Calculated properties

bare TiN(100) slab, reaction [CHO2]* + MoCl5 → Cl* + [CHO2]MoCl4* at a full inhibitor layer of HCOOH (bound by HCOOH → CHO2* + ½ H2; 5.6 per nm²), surface cell area 1.78 nm² by r²SCAN+rVV10 (remark: not checked against measurements; its electronic state is in doubt) -> energy of the adsorbed products relative to the separated reactants -1.61 eV
surface reaction MoOI3_ads → MoOI2_ads + I_ads on single-crystal Mo(110) by rev-vdW-DF2 (remark: this method puts whole depositions too far uphill) -> reaction energy with each species adsorbed separately -0.24 eV
Si(111) terminated with one H per outermost Si atom, etch step H(g) → H (on the site's own Si), with the surface's Si-Si (the named bond) parted, which frees SiH2(OH)2 (the first reaction of H• near the Si-Si back bond of (*Si)SiH(OH)2), 1.15 nm² supercell by RPBE//r²SCAN+rVV10 (remark: not checked against measurements; its electronic state is in doubt) -> energy change from the separated reactants to the product -1.26 eV
reaction Ru(cod)(CO)3* + O* → Ru(CO)3* + cyclo[CH(O)CH2CH2CHCHCH2CH2CH]* on Ru(0001), cod: 1,5-cyclooctadiene by RPBE//rev-vdW-DF2 (remark: this method puts whole depositions too far uphill; a ligand is bound by another atom than usual) -> reaction energy with each species adsorbed separately 0.91 eV
CH3O* → CH3* + O* on Si/Ti-terminated Ti5Si3(0001) by optB88-vdW//rev-vdW-DF2 (remark: not checked against measurements; the program warned about an electronic state; an adsorbed atom has sunk below the surface) -> reaction energy with each species adsorbed separately -2.78 eV
SiClI2* → SiI2* + Cl* on the Si-terminated NbSi2(10-12) surface by RPBE//rev-vdW-DF2 (remark: not checked against measurements; the surface itself rearranges) -> reaction energy with each species adsorbed separately -0.31 eV
the reaction CH3CCH* → CH3CC* + H* on Si-terminated MnP-type RhSi(011) (axes b < a < c) by RPBE//rev-vdW-DF2 (remark: not checked against measurements) -> reaction energy with each species adsorbed separately 0.59 eV
H loss from cyclo[C(CH3)CH2CH2CH2CH2]* to the surface, giving cyclo[C(CH3)CH2CH2CH2CH]* + H*, on Rh(211) by optB88-vdW//rev-vdW-DF2 (remark: not checked against measurements) -> reaction energy with each species adsorbed separately -0.67 eV